Simulation summary

| Formula | Symmetry | Case | Functional | Remark | Magnetic moment [μB per atom] |
|---|---|---|---|---|---|
| LaGdO3 | P2/c | - | HISS | - | 1.4 |
| VW3S4Te4 | P3m1 | - | LDA | - | 0.0 |
| Hf2TiMoO8 | C2/m | - | GGA-PBEsol | - | 0.2 |
| CoIr2Pd2 | I4/mmm | - | LDA | - | 0.2 |
| MnIr2Ge | Fm-3m | - | AM05 | - | 1.2 |
| NaLi2CrO4 | I-42m | at 10 GPa | r²SCAN | - | 0.1 |
| OsHBr2Cl4 | C2/m | -2% biaxial strain in the (100) plane | HSE06+D3 | - | 0.4 |
| V2MoS4Se2 | P3m1 | - | vdW-DF-cx | - | 0.2 |
| Sc3FeO6 | R-3 | - | HSE06 | not the ground state | 0.5 |
| NiCoSi | P4/nmm | - | GGA-PBEsol | - | 0.1 |
| CuCrS2 | P63/mmc | - | r²SCAN | - | 0.8 |
| K2Ag2TiS4 | C2 | - | GGA-PBEsol | - | 0.0 |
| Pt2PdFe3 | P3m1 | - | r²SCAN+rVV10 | - | 1.7 |
| NdBi2O4Cl | P4/mmm | - | GGA-PBEsol | - | 0.4 |
| FePtNiCu | I-4m2 | on the lattice of FePtPdCu | vdW-DF2 | - | 1.0 |
| MnZn2 | P4/mmm | - | PBEsol+SOC | not the ground state | 0.9 |
| AuCo5Sn6 | P-3m1 | - | TPSS | - | 0.3 |
| V2Pd3Pt3 | Pmmm | - | r²SCAN | - | 0.3 |
| VPt7 | Fm-3m | - | optPBE-vdW | doubtful | 0.2 |
| CsCrS2 | Immm | spins alternating (001) planes | r²SCAN | - | 0.0 |
| C8H20AsLiO4 | C2/c | at 6 GPa | LDA+SOC | - | 0.1 |
| UCoP2 | P4/nmm | +2% uniaxial strain along [001] | GGA-PBEsol | - | 0.5 |
| M-GdNbO4 | - | - | TASK | - | 1.2 |
| Co13Sn3 | Pm-3m | - | GGA-PBEsol | - | 1.1 |
| γ-MnS | - | - | GGA-PBEsol | not the ground state | 2.4 |
| Fe3Ir2PdNi6 | Pmm2 | +2.4% biaxial strain in the (001) plane | HSE06 | - | 1.4 |
| C4H12Cl2CoN20 | P4nc | - | DD-RSH-CAM | - | 0.0 |
| Ba4ZrSn2RuO12 | R-3m | - | GGA-PBEsol | - | 0.1 |
| MgLa2CrO6 | R-3 | -1.6% biaxial strain in the (0001) plane | r²SCAN | - | 0.2 |
| NpSi2 | C2/c | - | rMS-RPBEl | - | 0.0 |
| FrCrTe2 | R-3m | - | PBEsol+SOC | - | 0.8 |
| TiVO4 | Pmc21 | +1.5% biaxial strain in the (001) plane, other dimensions held | MS2 | - | 0.2 |